| crystal | symmetry | system | theory | result |
|---|---|---|---|---|
| hawleyite (cadmium monosulfide) | - | substitutional boron on the cadmium site (B(Cd)) | hybrid DFT (HSE06) | shortest B–S bond length, q = +1 2.01 Å; off-center distance of the B dopant, charge state +1 0.02 Å |
| 3R-moly disulfide | R3m, No. 160 | boron interstitial defect (B(i)) | DD-RSH-CAM | shortest B–S bond length, q = -1 1.71 Å |